When the SnAu2Sc2(2 2 1) surface (space group P4/mbm) is calculated with DFT (r2SCAN), the specific surface energy is 1.22 J m-2.